Simulation summary

compound & symmetry & case & method & remark & result \\
\hline
wurtzite GaN & P63mc & Pb on Ga's site, charge -1, no free-carrier scattering, averaged over directions & r2SCAN + T-matrix and Boltzmann transport & this method missed its lab check on dopants that give free carriers; the defect's scattering is probably a little low & n$_{defect}$ for a 10% reduction in κ$_L$ at 300 K 1.5e+18 cm^-3; n$_{defect}$ for a 50% reduction in κ$_L$ at 300 K 3.4e+19 cm^-3 \\
bilayer of GaSe-type Ga2SSe (Se-Ga-Ga-S from the bottom) on GaS in AbbA AccA stacking & - & site order bottom to top, uppercase = anion, coherently strained layers & HSE06-D3(BJ) on r2SCAN+rVV10 geometries & not checked against measurements; sensitive to the layer spacing, which this method didn't relax & relative energy with respect to AbbA BaaB stacking 92.28 meV per unit cell \\